Calculated properties

P-421m AgYTe2(101)/Fm-3m PbS(111)
functional: r²SCAN+rVV10
work of separation per unit area: 0.37 J/m^2
minimum interfacial distance: 3.32 Å
interfacial dipole: 0.56 eV

Pm-3m MgAg(100)/Pm-3m Ni3Ge(100)
functional: r²SCAN+rVV10
work of separation per unit area: 3.11 J/m^2
minimum interfacial distance: 2.36 Å
contact potential V_c: -1.62 eV

Sn-ended 211 MAX-type Zr2SnC(0001) covered by Nb(110)
functional: r²SCAN+rVV10
interface separation energy: 3.32 J/m^2
work of adhesion W_ad (at most 2γ_metal): 3.32 J/m^2
contact angle: 70 °
vertical distance across the interface: 2.38 Å

fluorite-type CaF2(110) covered by Pd(111)
functional: r²SCAN+rVV10
remark: this method failed a lab check: a work of adhesion's change between two substrates
interface separation energy: 0.62 J/m^2
work of adhesion W_ad (at most 2γ_metal): 0.62 J/m^2
contact angle: 132 °

Fm-3m HgF2(110) on I4/mmm Bi2O2Se(103)
functional: r²SCAN+rVV10
work of separation per unit area: 1.16 J/m^2
minimum interfacial distance: 2.12 Å
interfacial dipole: 0.72 eV

Cmce BaB2Se6(001)/P21/c Pb2O3(100)
functional: r²SCAN+rVV10
work of separation per unit area: 0.29 J/m^2
minimum interfacial distance: 3.22 Å
interfacial dipole: 0.00 eV

Pm-3m BaMoO3(111) on P3121 GeO2(10-10)
functional: r²SCAN+rVV10
remark: this method failed a lab check: work of separation
work of separation per unit area: 3.08 J/m^2

Pm-3m TiIr3(100)/F-43m LiAlGe(100)
functional: r²SCAN+rVV10
remark: this method failed a lab check: work of separation
work of separation per unit area: 3.74 J/m^2

rock salt-type HfN(110) covered by Cu(001)
functional: r²SCAN+rVV10
interface separation energy: 3.01 J/m^2
work of adhesion W_ad (at most 2γ_metal): 3.01 J/m^2
contact angle: 61 °
vertical distance across the interface: 2.17 Å

Mo(110) on HfO2(210) (polar orthorhombic hafnia structure)
functional: r²SCAN+rVV10
remark: this method failed a lab check: a work of adhesion's change between two substrates
interface separation energy: 1.78 J/m^2
work of adhesion W_ad (at most 2γ_metal): 1.78 J/m^2
contact angle: 118 °

I4/mcm Fe2B(001)/Pnma Ni2Si(100)
functional: r²SCAN+rVV10
work of separation per unit area: 3.94 J/m^2
minimum interfacial distance: 2.04 Å
contact potential V_c: 0.86 eV

CuZn(110) on TiSi(210) (FeB structure)
functional: r²SCAN+rVV10
interface separation energy: 2.82 J/m^2
work of adhesion W_ad (at most 2γ_metal): 2.82 J/m^2
contact angle: 42 °
vertical distance across the interface: 1.74 Å

I41md NbAs(103) on P63/mmc Mg3BN3(10-10)
functional: r²SCAN+rVV10
remark: this method failed a lab check: work of separation
work of separation per unit area: 1.34 J/m^2

Pa-3 SrN2O6(100)/Cmcm Gd3NbO7(010)
functional: r²SCAN+rVV10
work of separation per unit area: 0.71 J/m^2
minimum interfacial distance: 2.30 Å
interfacial dipole: 0.01 eV

Fm-3m Au(100) on Ccce AuSn4(010)
functional: r²SCAN+rVV10
work of separation per unit area: 1.62 J/m^2
minimum interfacial distance: 2.88 Å
contact potential V_c: 0.82 eV

P63/mmc ScAl3C3(0001) on R-3m KTbS2(0001)
functional: r²SCAN+rVV10
work of separation per unit area: 1.38 J/m^2
minimum interfacial distance: 2.78 Å
interfacial dipole: 2.65 eV